[optB88-vdW] TiPBr [Pmmn] (remark: doubtful: it includes the strain energy of another functional's geometry): E_form = -1.1 eV per atom
[PBE] B31 manganese phosphide, (001) facet, 8.8 Å film: surface formation energy = 2.0 J/m^2
[PBEsol] scandium indium nitride (Sc₅InN₆) [Cmmm, No. 65], neutral vacancy on the N sublattice (site 1 of 4), 24-atom cell: average outward breathing displacement of the defect's nearest neighbours = 0.020 Å, maximum host-atom displacement = 0.174 Å
[HSE06] copper silver indium sulfide (Cu₃AgIn₄S₈) [C2, No. 5] (remark: doubtful: it includes the strain energy of another functional's geometry): ΔH_mix relative to AgInS₂ (Ama2) and CuInS₂ (Ama2) = 5.546 meV atom⁻¹
[PET-MAD-S 1.6 (machine-learned potential)] zinc-blende ZnS [F4̄3m, No. 216], (110) facet, 7.6 Å film: surface formation energy = 0.5 J/m^2
[HSE06] AgGaS₂ (silver gallium sulfide), (110) film, about 8 Å thick (on the ordered crystal's own axes), with Te for the outermost S: electron affinity χ = 3.5 eV
[MACE-MPA-0 (machine-learned potential)] ordered Ta₀.₅Nb₀.₅Ru [P4/mmm, No. 123], Zr-on-Ta substitution, 1 in 8: substitution energy E_sub = -0.1 eV
[PBE+SOC] epsilon-hafnium dihydride, (100) facet, 5.2 Å film: work function φ = 2.8 eV